compound, method, remark, result
MgO(001)/RuAl(110) interface, r2SCAN+rVV10, this method failed a lab check: a work of adhesion's change between two substrates, reversible work per unit area to separate the interface into two free surfaces 0.900 J/m²; W_adh (upper limit 2 × metal surface energy) 0.899 J/m²; Young–Dupré contact angle 132 degrees
monoclinic Al2O3(100)/monoclinic CaAl4O7(100), r2SCAN+rVV10, -, work per unit area to separate the interface into two free surfaces 0.826 J/m²; d_min (film–substrate) 1.89 Å; dipole-induced potential shift at the interface 0.970 eV
rhombohedral NaNO3(10-11)/monoclinic ZrS3(001), r2SCAN+rVV10, -, work per unit area to separate the interface into two free surfaces 0.195 J/m²; d_min (film–substrate) 2.91 Å; dipole-induced potential shift at the interface -0.169 eV
hexagonal YSi2(10-10)/tetragonal Ta2Ni(101), r2SCAN+rVV10, -, work per unit area to separate the interface into two free surfaces 4.21 J/m²; d_min (film–substrate) 2.20 Å; contact potential difference Φ(YSi2) − Φ(Ta2Ni) 0.152 eV
rhombohedral NaYS2(10-14)/cubic InP(110), r2SCAN+rVV10, -, work per unit area to separate the interface into two free surfaces 0.632 J/m²; d_min (film–substrate) 2.70 Å; dipole-induced potential shift at the interface -1.06 eV
monoclinic Cu2SiSe3(010)/tetragonal AlGaAs2(112) [zincblende (110)], r2SCAN+rVV10, -, work per unit area to separate the interface into two free surfaces 1.49 J/m²; d_min (film–substrate) 2.34 Å; dipole-induced potential shift at the interface 0.388 eV
orthorhombic InSbS3(001)/cubic SrTiO3(100), r2SCAN+rVV10, -, work per unit area to separate the interface into two free surfaces 0.353 J/m²; d_min (film–substrate) 2.67 Å; dipole-induced potential shift at the interface -0.240 eV
"hexagonal TaB2(10-11)/hexagonal Zr2InN(10-10), fit 3", r2SCAN+rVV10, -, work per unit area to separate the interface into two free surfaces 1.84 J/m²; d_min (film–substrate) 2.44 Å; contact potential difference Φ(TaB2) − Φ(Zr2InN) 0.724 eV
tetragonal YPO4(100)/monoclinic Y2GeO5(20-1), r2SCAN+rVV10, -, work per unit area to separate the interface into two free surfaces 1.05 J/m²; d_min (film–substrate) 2.17 Å; dipole-induced potential shift at the interface 0.897 eV
tungsten carbide-type TaN(10−10)/Cr(110) interface, r2SCAN+rVV10, -, reversible work per unit area to separate the interface into two free surfaces 3.38 J/m²; W_adh (upper limit 2 × metal surface energy) 3.38 J/m²; Young–Dupré contact angle 85.5 degrees; interface distance d_int 1.78 Å
"tetragonal SrS2(112)/tetragonal Cu2HgSiTe4(110), fit 3", r2SCAN+rVV10, -, work per unit area to separate the interface into two free surfaces 0.791 J/m²; d_min (film–substrate) 2.24 Å; dipole-induced potential shift at the interface -1.04 eV
hexagonal C(0001)/triclinic Mg2V2O7(001), r2SCAN+rVV10, this method failed a lab check: work of separation, work per unit area to separate the interface into two free surfaces 0.278 J/m²
tetragonal HgCdTe2(112) [zincblende (110)]/orthorhombic Rb2ZnCl4(010), r2SCAN+rVV10, -, work per unit area to separate the interface into two free surfaces 0.250 J/m²; d_min (film–substrate) 2.65 Å; dipole-induced potential shift at the interface -0.00805 eV
orthorhombic W2C(101)/cubic ThN(111), r2SCAN+rVV10, -, work per unit area to separate the interface into two free surfaces 3.88 J/m²; d_min (film–substrate) 2.57 Å; contact potential difference Φ(W2C) − Φ(ThN) 0.710 eV
cubic ZnTe(110)/cubic GaSb(110), r2SCAN+rVV10, -, work per unit area to separate the interface into two free surfaces 1.07 J/m²; d_min (film–substrate) 2.60 Å; dipole-induced potential shift at the interface 0.0345 eV
tetragonal AgGaTe2(103)/orthorhombic K2S3(110), r2SCAN+rVV10, -, work per unit area to separate the interface into two free surfaces 0.289 J/m²; d_min (film–substrate) 2.35 Å; dipole-induced potential shift at the interface 1.18 eV
R3m InSe(0001) on Fm-3m CaF2(111), r2SCAN+rVV10, -, work per unit area to separate the interface into two free surfaces 0.294 J/m²; d_min (film–substrate) 3.38 Å; dipole-induced potential shift at the interface -0.0447 eV
rhombohedral GaF3(01-12)/rhombohedral Ga2O3(01-12), r2SCAN+rVV10, -, work per unit area to separate the interface into two free surfaces 1.40 J/m²; d_min (film–substrate) 1.83 Å; dipole-induced potential shift at the interface 2.95 eV
"P4/mmm CoPt(100) on Fm-3m ScS(100), fit 2", r2SCAN+rVV10, -, work per unit area to separate the interface into two free surfaces 2.86 J/m²; d_min (film–substrate) 2.42 Å; contact potential difference Φ(CoPt) − Φ(ScS) 1.88 eV
tetragonal MoO2(100)/tetragonal MnPt(101), r2SCAN+rVV10, -, work per unit area to separate the interface into two free surfaces 1.49 J/m²; d_min (film–substrate) 1.95 Å; contact potential difference Φ(MoO2) − Φ(MnPt) 1.24 eV
rhombohedral B6As(10-11)/tetragonal CdZnTe2(112) [zincblende (110)], r2SCAN+rVV10, -, work per unit area to separate the interface into two free surfaces 1.22 J/m²; d_min (film–substrate) 2.19 Å; dipole-induced potential shift at the interface 1.29 eV
cubic Ag(111)/rhombohedral CaMgC2O6(21-34), r2SCAN+rVV10, this method failed a lab check: work of separation, work per unit area to separate the interface into two free surfaces 0.505 J/m²
orthorhombic TaNi3(010)/tetragonal TaP(101), r2SCAN+rVV10, -, work per unit area to separate the interface into two free surfaces 4.50 J/m²; d_min (film–substrate) 2.09 Å; contact potential difference Φ(TaNi3) − Φ(TaP) 0.0104 eV
cubic ScSe(100)/orthorhombic Sb2S3(100), r2SCAN+rVV10, this method failed a lab check: work of separation, work per unit area to separate the interface into two free surfaces 0.911 J/m²
"monoclinic TaSb2(001)/cubic Rb2O(100), fit 2", r2SCAN+rVV10, this method failed a lab check: work of separation, work per unit area to separate the interface into two free surfaces 0.905 J/m²
cubic ScRh3(100)/cubic Cu(100), r2SCAN+rVV10, -, work per unit area to separate the interface into two free surfaces 3.88 J/m²; d_min (film–substrate) 2.49 Å; contact potential difference Φ(ScRh3) − Φ(Cu) 0.317 eV
R-3m Y2C(0001) on R-3m SrSn2As2(0001), r2SCAN+rVV10, -, work per unit area to separate the interface into two free surfaces 1.31 J/m²; d_min (film–substrate) 3.12 Å; contact potential difference Φ(Y2C) − Φ(SrSn2As2) 0.176 eV
cubic YPt3(110)/cubic Sc2O3(110), r2SCAN+rVV10, this method failed a lab check: work of separation, work per unit area to separate the interface into two free surfaces 1.57 J/m²
"tetragonal WSi2(101)/orthorhombic SiS2(110), fit 3", r2SCAN+rVV10, this method failed a lab check: work of separation, work per unit area to separate the interface into two free surfaces 0.201 J/m²
orthorhombic TaB(010)/hexagonal Ru(0001), r2SCAN+rVV10, -, work per unit area to separate the interface into two free surfaces 5.98 J/m²; d_min (film–substrate) 2.14 Å; contact potential difference Φ(TaB) − Φ(Ru) -0.190 eV
cubic TiN(100)/hexagonal NbN(10-10), r2SCAN+rVV10, -, work per unit area to separate the interface into two free surfaces 3.51 J/m²; d_min (film–substrate) 2.04 Å; contact potential difference Φ(TiN) − Φ(NbN) -2.82 eV
tetragonal TiAlN2(001) [rock salt (100)]/rhombohedral GeTe(11-20), r2SCAN+rVV10, this method failed a lab check: work of separation, work per unit area to separate the interface into two free surfaces 1.34 J/m²